Ti2CoCu (Fm-3m), (110) surface, 6.3 Å film by r2SCAN -> density of states N(E) averaged over approximately EF ± 0.2 eV 0.940 states/eV per atom
Ta8Nb5 (P-1, triclinic), (100) surface plane, 10.5 Å thick by PBEsol -> density of states N(E) averaged over approximately EF ± 0.2 eV 1.211 states/eV per atom
TaNbN (P-3m1, trigonal) by PBEsol -> density of states N(E) averaged over approximately EF ± 0.2 eV 0.396 states/eV per atom, G_Hill 127.3 GPa, Young's modulus (Voigt–Reuss–Hill average) 330.1 GPa, elastic constant C11 459.6 GPa, elastic constant C12 128.5 GPa, elastic constant C13 203.4 GPa
CaPdAs2 (Cmcm, orthorhombic), (001) surface plane, 4.6 Å thick by MS-B86bl -> density of states N(E) averaged over approximately EF ± 0.2 eV 0.530 states/eV per atom
Mg8La, (110) film, about 14 Å thick ({100} on the underlying cubic axes), with Ca for the outermost Mg by WC -> density of states N(E) averaged over approximately EF ± 0.2 eV 0.736 states/eV per atom
VMo (Fd-3m, cubic), (110) surface plane, 17.2 Å thick by LDA -> density of states N(E) averaged over approximately EF ± 0.2 eV 0.946 states/eV per atom
Ta4Ga2C, (100)-oriented slab, approximately 7 Å thick, indexed in the ordered unit cell, with Ti on the outermost Ta sites by PBEsol -> density of states N(E) averaged over approximately EF ± 0.2 eV 0.728 states/eV per atom
InGa3N2Sb2 (R3m) by r2SCAN -> density of states N(E) averaged over approximately EF ± 0.2 eV 0.192 states/eV per atom
CaPt2AlSi (P4/nmm, tetragonal), (100) surface plane, 8.3 Å thick by HSE12 -> density of states N(E) averaged over approximately EF ± 0.2 eV 0.328 states/eV per atom
HfZrCSi (P4/mmm), (110) surface, 10.0 Å film by HSE06 -> density of states N(E) averaged over approximately EF ± 0.2 eV 0.114 states/eV per atom
UAsS (I4/mmm) by MS-PBEl -> density of states N(E) averaged over approximately EF ± 0.2 eV 1.538 states/eV per atom, DOS spin polarization near EF 81.84 %, largest local magnetic moment (spin contribution) 2.119 μ_B [measured: UAsS (P4/nmm): ordered moment = 1.14 μB (for U, neutron diffraction)]
purple plague (AuAl2) (Fm-3m), (311) surface, 9.1 Å film by HSE06 -> density of states N(E) averaged over approximately EF ± 0.2 eV 0.397 states/eV per atom